{"compound": "Mg3SeS2", "space_group": "No. 9", "method": "DFT (r2SCAN)", "remark": "signs depend on the cell's orientation", "piezoelectric modulus e31 [C/m²]": 0.16, "piezoelectric modulus e32 [C/m²]": 0.16, "piezoelectric modulus e33 [C/m²]": -0.32, "piezoelectric modulus e35 [C/m²]": 0.00}
{"compound": "MgGa2SnN4", "space_group": "I-42m", "method": "DFT (r2SCAN)", "remark": "signs depend on the cell's orientation", "piezoelectric modulus e14 [C/m²]": 0.54, "piezoelectric modulus e36 [C/m²]": 0.42}
{"compound": "Se2F", "space_group": "No. 1", "method": "r2SCAN+rVV10 and r2SCAN", "remark": "signs depend on the cell's orientation", "piezoelectric modulus e21 [C/m²]": -0.13, "piezoelectric modulus e22 [C/m²]": -0.01, "piezoelectric modulus e23 [C/m²]": -0.25, "piezoelectric modulus e24 [C/m²]": 0.02, "piezoelectric modulus e25 [C/m²]": -0.05, "piezoelectric modulus e26 [C/m²]": 0.00}
{"compound": "Zn2MnSbO6", "space_group": "No. 1", "method": "r2SCAN+U and HSE06", "remark": "signs depend on the cell's orientation", "piezoelectric modulus e21 [C/m²]": -0.06, "piezoelectric modulus e22 [C/m²]": -0.33, "piezoelectric modulus e23 [C/m²]": -0.11, "piezoelectric modulus e24 [C/m²]": 0.35, "piezoelectric modulus e25 [C/m²]": 0.02, "piezoelectric modulus e26 [C/m²]": -0.01}
{"compound": "magnesium mercury telluride MgHg2Te3", "space_group": "No. 9", "method": "r2SCAN+rVV10 and r2SCAN", "remark": "signs depend on the cell's orientation", "piezoelectric modulus e31 [C/m²]": 0.05, "piezoelectric modulus e32 [C/m²]": 0.04, "piezoelectric modulus e33 [C/m²]": -0.12, "piezoelectric modulus e35 [C/m²]": 0.01}
{"compound": "Ag2SnTeS2", "space_group": "No. 44", "method": "r2SCAN+rVV10 and r2SCAN", "remark": "signs depend on the cell's orientation", "piezoelectric modulus e15 [C/m²]": -0.15, "piezoelectric modulus e24 [C/m²]": 0.28, "piezoelectric modulus e31 [C/m²]": -0.21, "piezoelectric modulus e32 [C/m²]": 0.37, "piezoelectric modulus e33 [C/m²]": 0.16}
{"compound": "bismuth scandium sulfide BiScS3", "space_group": "No. 161", "method": "DFT (r2SCAN)", "remark": "signs depend on the cell's orientation", "piezoelectric modulus e15 [C/m²]": 0.85, "piezoelectric modulus e22 [C/m²]": 0.76, "piezoelectric modulus e31 [C/m²]": 1.58, "piezoelectric modulus e33 [C/m²]": 1.32}
{"compound": "CaSnO2S", "space_group": "No. 99", "method": "DFT (r2SCAN)", "remark": "signs depend on the cell's orientation", "piezoelectric modulus e15 [C/m²]": 0.02, "piezoelectric modulus e31 [C/m²]": 0.10, "piezoelectric modulus e33 [C/m²]": 0.95}
{"compound": "ZnGaAlTe3Se", "space_group": "No. 1", "method": "r2SCAN+rVV10 and r2SCAN", "remark": "signs depend on the cell's orientation", "piezoelectric modulus e11 [C/m²]": -0.01, "piezoelectric modulus e12 [C/m²]": 0.01, "piezoelectric modulus e13 [C/m²]": 0.01, "piezoelectric modulus e14 [C/m²]": -0.05, "piezoelectric modulus e15 [C/m²]": -0.05, "piezoelectric modulus e16 [C/m²]": 0.00}
{"compound": "CaFeOSe", "space_group": "No. 36", "method": "r2SCAN and HSE06", "remark": "signs depend on the cell's orientation", "piezoelectric modulus e15 [C/m²]": -0.24, "piezoelectric modulus e24 [C/m²]": -0.23, "piezoelectric modulus e31 [C/m²]": -0.13, "piezoelectric modulus e32 [C/m²]": -0.27, "piezoelectric modulus e33 [C/m²]": -0.01}
{"compound": "Ba5As2O2", "space_group": "No. 46", "method": "r2SCAN+rVV10 and r2SCAN", "remark": "signs depend on the cell's orientation", "piezoelectric modulus e15 [C/m²]": -0.13, "piezoelectric modulus e24 [C/m²]": -0.12, "piezoelectric modulus e31 [C/m²]": -0.52, "piezoelectric modulus e32 [C/m²]": -0.19, "piezoelectric modulus e33 [C/m²]": 0.74}
{"compound": "MgS", "space_group": "F-43m", "method": "DFT (r2SCAN)", "remark": "signs depend on the cell's orientation", "piezoelectric modulus e14 [C/m²]": 0.30}
{"compound": "Sr4SbAsO", "space_group": "No. 107", "method": "r2SCAN+rVV10 and r2SCAN", "remark": "signs depend on the cell's orientation", "piezoelectric modulus e15 [C/m²]": 0.00, "piezoelectric modulus e31 [C/m²]": -0.09, "piezoelectric modulus e33 [C/m²]": 0.74}
{"compound": "δ1-lithium zinc phosphate", "method": "DFT (r2SCAN)", "remark": "signs depend on the cell's orientation", "piezoelectric modulus e15 [C/m²]": -0.16, "piezoelectric modulus e24 [C/m²]": 0.13, "piezoelectric modulus e31 [C/m²]": -0.12, "piezoelectric modulus e32 [C/m²]": 0.08, "piezoelectric modulus e33 [C/m²]": -0.03}
{"compound": "silver indium gallium telluride AgInGa4Te8", "space_group": "No. 5", "method": "r2SCAN+rVV10 and r2SCAN", "remark": "signs depend on the cell's orientation", "piezoelectric modulus e14 [C/m²]": 0.01, "piezoelectric modulus e16 [C/m²]": 0.05, "piezoelectric modulus e21 [C/m²]": 0.10, "piezoelectric modulus e22 [C/m²]": -0.03, "piezoelectric modulus e23 [C/m²]": -0.09, "piezoelectric modulus e25 [C/m²]": 0.01}
{"compound": "Mg4Te3S", "space_group": "Pmm2", "method": "r2SCAN+rVV10 and r2SCAN", "remark": "signs depend on the cell's orientation", "piezoelectric modulus e15 [C/m²]": 0.18, "piezoelectric modulus e24 [C/m²]": -0.19, "piezoelectric modulus e31 [C/m²]": 0.18, "piezoelectric modulus e32 [C/m²]": -0.19, "piezoelectric modulus e33 [C/m²]": -0.01}
{"compound": "BaAlSi4O3N5", "space_group": "No. 36", "method": "DFT (r2SCAN)", "remark": "signs depend on the cell's orientation", "piezoelectric modulus e15 [C/m²]": -0.81, "piezoelectric modulus e24 [C/m²]": 0.11, "piezoelectric modulus e31 [C/m²]": -0.14, "piezoelectric modulus e32 [C/m²]": 0.00, "piezoelectric modulus e33 [C/m²]": 0.08}
{"compound": "zinc beryllium selenide ZnBeSe2", "space_group": "No. 31", "method": "DFT (r2SCAN)", "remark": "signs depend on the cell's orientation", "piezoelectric modulus e15 [C/m²]": 0.14, "piezoelectric modulus e24 [C/m²]": -0.06, "piezoelectric modulus e31 [C/m²]": 0.08, "piezoelectric modulus e32 [C/m²]": -0.12, "piezoelectric modulus e33 [C/m²]": -0.01}
{"compound": "KGeON", "space_group": "No. 29", "method": "DFT (r2SCAN)", "remark": "signs depend on the cell's orientation", "piezoelectric modulus e15 [C/m²]": 0.04, "piezoelectric modulus e24 [C/m²]": -0.07, "piezoelectric modulus e31 [C/m²]": 0.04, "piezoelectric modulus e32 [C/m²]": -0.16, "piezoelectric modulus e33 [C/m²]": 0.09}
{"compound": "stannite-type Cu2FeGeSe4", "method": "r2SCAN and PBEsol+U", "remark": "signs depend on the cell's orientation", "piezoelectric modulus e14 [C/m²]": -0.13, "piezoelectric modulus e36 [C/m²]": -0.01}
{"compound": "barium hexafluoroarsenate", "space_group": "No. 1", "method": "r2SCAN+rVV10 and r2SCAN", "remark": "signs depend on the cell's orientation", "piezoelectric modulus e11 [C/m²]": 0.02, "piezoelectric modulus e12 [C/m²]": -0.01, "piezoelectric modulus e13 [C/m²]": 0.04, "piezoelectric modulus e14 [C/m²]": -0.01, "piezoelectric modulus e15 [C/m²]": -0.05, "piezoelectric modulus e16 [C/m²]": -0.07}
{"compound": "Ca3Fe2TiO8", "space_group": "P21", "method": "r2SCAN+U and HSE06", "remark": "signs depend on the cell's orientation", "piezoelectric modulus e14 [C/m²]": 0.01, "piezoelectric modulus e16 [C/m²]": -0.22, "piezoelectric modulus e21 [C/m²]": 0.50, "piezoelectric modulus e22 [C/m²]": -0.35, "piezoelectric modulus e23 [C/m²]": 0.24, "piezoelectric modulus e25 [C/m²]": 0.00}
{"compound": "AgAlSeS", "space_group": "No. 9", "method": "DFT (r2SCAN)", "remark": "signs depend on the cell's orientation", "piezoelectric modulus e31 [C/m²]": -0.08, "piezoelectric modulus e32 [C/m²]": 0.12, "piezoelectric modulus e33 [C/m²]": 0.02, "piezoelectric modulus e35 [C/m²]": 0.05}
{"compound": "C12H16AgBF4N4O2", "space_group": "No. 81", "method": "r2SCAN+rVV10 and r2SCAN", "remark": "signs depend on the cell's orientation", "piezoelectric modulus e14 [C/m²]": -0.04, "piezoelectric modulus e15 [C/m²]": 0.04, "piezoelectric modulus e31 [C/m²]": 0.05, "piezoelectric modulus e36 [C/m²]": 0.01}
{"compound": "tantalum ruthenium arsenide TaRuAs", "space_group": "No. 216", "method": "DFT (r2SCAN)", "remark": "signs depend on the cell's orientation", "piezoelectric modulus e14 [C/m²]": -0.40}
{"compound": "magnesium beryllium telluride MgBe2Te3", "space_group": "No. 9", "method": "r2SCAN+rVV10 and r2SCAN", "remark": "signs depend on the cell's orientation", "piezoelectric modulus e11 [C/m²]": -0.03, "piezoelectric modulus e12 [C/m²]": 0.00, "piezoelectric modulus e13 [C/m²]": 0.02, "piezoelectric modulus e15 [C/m²]": -0.04, "piezoelectric modulus e24 [C/m²]": -0.04, "piezoelectric modulus e26 [C/m²]": 0.01}
{"compound": "C5H4MgN2O5", "space_group": "No. 4", "method": "r2SCAN+rVV10 and r2SCAN", "remark": "signs depend on the cell's orientation", "piezoelectric modulus e14 [C/m²]": 0.06, "piezoelectric modulus e16 [C/m²]": -0.10, "piezoelectric modulus e21 [C/m²]": -0.04, "piezoelectric modulus e22 [C/m²]": -0.10, "piezoelectric modulus e23 [C/m²]": 0.03, "piezoelectric modulus e25 [C/m²]": -0.02}
{"compound": "Cu2Al2TeS3", "space_group": "No. 5", "method": "DFT (r2SCAN)", "remark": "signs depend on the cell's orientation", "piezoelectric modulus e34 [C/m²]": -0.10, "piezoelectric modulus e36 [C/m²]": -0.04}
{"compound": "zirconium titanium molybdenum oxide ZrTiMoO6", "space_group": "No. 7", "method": "r2SCAN+U and HSE06", "remark": "signs depend on the cell's orientation", "piezoelectric modulus e11 [C/m²]": -0.63, "piezoelectric modulus e12 [C/m²]": -0.67, "piezoelectric modulus e13 [C/m²]": -0.62, "piezoelectric modulus e15 [C/m²]": -0.03, "piezoelectric modulus e24 [C/m²]": 0.02, "piezoelectric modulus e26 [C/m²]": -1.06}
{"compound": "NaLaCoWO6", "space_group": "No. 4", "method": "r2SCAN+U and HSE06", "remark": "signs depend on the cell's orientation", "piezoelectric modulus e34 [C/m²]": -0.35, "piezoelectric modulus e36 [C/m²]": -0.02}
{"compound": "lanthanum yttrium oxide La5Y11O24", "space_group": "No. 1", "method": "DFT (r2SCAN)", "remark": "signs depend on the cell's orientation", "piezoelectric modulus e31 [C/m²]": 0.04, "piezoelectric modulus e32 [C/m²]": 0.07, "piezoelectric modulus e33 [C/m²]": 0.14, "piezoelectric modulus e34 [C/m²]": -0.07, "piezoelectric modulus e35 [C/m²]": -0.04, "piezoelectric modulus e36 [C/m²]": 0.00}
{"compound": "barium zinc tin fluoride BaZnSnF6", "space_group": "No. 143", "method": "DFT (r2SCAN)", "remark": "signs depend on the cell's orientation", "piezoelectric modulus e11 [C/m²]": 1.15, "piezoelectric modulus e14 [C/m²]": 0.35, "piezoelectric modulus e15 [C/m²]": -0.31, "piezoelectric modulus e22 [C/m²]": 0.42, "piezoelectric modulus e31 [C/m²]": -0.34, "piezoelectric modulus e33 [C/m²]": -0.76}